NbMoS₄ (No. 12); DFT (LDA); volume per atom 17.5 A^3/atom
AlGa₂As₃ (No. 8); GFN1-xTB (tight binding); volume per atom 23.2 A^3/atom